First-principles data

the (55$\bar{7}$)/($\bar{1}$$\bar{1}$3) asymmetric tilt interface between two fcc Cu grains in the Σ3 misorientation about [1$\bar{1}$0] was studied in r2SCAN meta-GGA (remark: this method missed its lab check), where its GBE equals 0.655 J m-2 and its excess volume per unit interface area equals 0.19 Å.
a (41$\bar{5}$3) twin boundary in MoP with the WC structure was studied in DFT (PBEsol) (remark: not checked against measurements), where its grain boundary formation energy equals 1.958 J m-2.
Within r2SCAN meta-GGA, the asymmetric 45.0° tilt grain boundary about [110], (-2 2 7)/(-5 5 3) in bcc Mo (remark: not checked against measurements) is found to have a GBE of 2.25 J m-2.
a Σ33 (554) symmetric [1$\bar{1}$0] tilt grain boundary in fcc aluminum was studied in DFT (PBEsol) (remark: the same calculation in r2SCAN missed its lab check), where its grain boundary formation energy equals 0.383 J m-2.
Within RPBE, the Σ65 (810)[001] symmetric tilt grain boundary in fcc Rh (remark: the same calculation in r2SCAN missed its lab check) is found to have a grain boundary formation energy of 1.356 J m-2.
Within r2SCAN meta-GGA, the Σ31 (651)[-111] symmetric tilt grain boundary in bcc W (remark: this method missed its lab check) is found to have a GBE of 2.353 J m-2 and an excess volume per unit interface area of 0.26 Å.
the Σ11 (441)/(-2-25)[1-10] asymmetric tilt grain boundary in fcc Au was studied in r2SCAN meta-GGA (remark: this method missed its lab check; a lower structure may exist; may depend on the cell's size), where its GBE equals 0.321 J m-2 and its excess volume per unit interface area equals 0.24 Å.
Within r2SCAN meta-GGA, the Σ33 (714)[11-2] symmetric tilt grain boundary in CsCl-type NiAl (remark: not checked against measurements) is found to have a grain boundary formation energy of 1.336 J m-2 and an interfacial excess volume per unit area of 0.35 Å.
the Σ83 (119)[1-10] symmetric tilt grain boundary in diamond-cubic Si was studied in r2SCAN meta-GGA (remark: not checked against measurements; a lower structure may exist; may depend on the cell's size), where its grain boundary formation energy equals 0.605 J m-2 and its interfacial excess volume per unit area equals 0.17 Å.
the Σ83(119) STGB with tilt axis [1$\bar{1}$0] in fcc Ir was studied in RPBE (remark: the same calculation in r2SCAN missed its lab check), where its grain boundary formation energy equals 1.599 J m-2.
Within r2SCAN meta-GGA, the (31$\bar{4}$3) twin-matrix interface in HCP rhenium (remark: this method missed its lab check) is found to have a GBE of 1.615 J m-2 and an excess volume per unit interface area of 0.21 Å.
the Σ5 (001) twist grain boundary in bcc Ta was studied in DFT (PBEsol) (remark: the same calculation in r2SCAN missed its lab check), where its grain boundary formation energy equals 1.314 J m-2.
Within DFT (PBEsol), the Σ75 (7-51)[11-2] symmetric tilt grain boundary in CsCl-type RuAl (remark: not checked against measurements; may depend on the cell's size) is found to have a grain boundary formation energy of 1.726 J m-2.
the asymmetric 24° ($\bar{2}$ $\bar{8}$ 10 5)/($\bar{1}$1 5 6 3) grain boundary in hcp Ru was studied in RPBE (remark: not checked against measurements), where its GBE equals 1.85 J m-2.
the (31$\bar{4}$4) twinning boundary in the WC-type phase of WC was studied in RPBE (remark: not checked against measurements), where its grain boundary formation energy equals 3.639 J m-2.
Within r2SCAN meta-GGA, the Σ7 (321)[-111] symmetric tilt grain boundary in diamond-cubic C (remark: not checked against measurements) is found to have a grain boundary formation energy of 4.156 J m-2 and an interfacial excess volume per unit area of 0.10 Å.